With PBEsol ΔSCF on HSE06 geometries, we obtain for a Si atom (bonded to 4 Si at 2.35 Å; 2.7 Å from the defect's centre; 7.1 Å into the Si from the Si/SiO2 interface at the channel's lower face) at interstitial H (charge -1; 7.4 Å into the Si from the Si/SiO2 interface at the channel's lower face) in a stack of ZrO2/SiO2/Si(001) (remark: atoms' shifts narrowly missed their lab check; one small model of the interface; the frozen core made Si's shifts 12% too large in test molecules) a change in the same atom's Si 2p binding energy on introducing the defect of -0.38 eV, a Si 2p binding-energy shift excluding final-state screening, vs. the same atom with no defect of -0.35 eV and a Si 2p ΔBE, final-state part (with defect minus without, same atom) of -0.03 eV.
With PBEsol ΔSCF on HSE06 geometries, we obtain for a Si atom (bonded to 3 O at 1.62 to 1.66 Å and 1 Si at 2.49 Å; 1.5 Å from the defect's centre; 0.5 Å into the amorphous SiO2 from the SiO2/Hf0.5Zr0.5O2 interface nearest the channel's lower face) at an O vacancy (charge 0; 1.7 Å into the amorphous SiO2 from the SiO2/Hf0.5Zr0.5O2 interface nearest the channel's lower face) in a stack of Hf0.5Zr0.5O2/SiO2 on Si(001) (remark: atoms' shifts narrowly missed their lab check; one small model of the interface; a final state kept from drawing electrons into an empty level; the frozen core made Si's shifts 12% too large in test molecules) a change in the same atom's Si 2p binding energy on introducing the defect of -0.73 eV, a Si 2p binding-energy shift excluding final-state screening, vs. the same atom with no defect of -0.14 eV and a Si 2p ΔBE, final-state part (with defect minus without, same atom) of -0.59 eV.